DFT results

Sn3S2Se4 (R3) (pressurized to 1 GPa) was studied in PBE+D3(BJ) (remark: doubtful), where its average ε∞ equals 12.22 and its direction-averaged n(0) equals 3.496.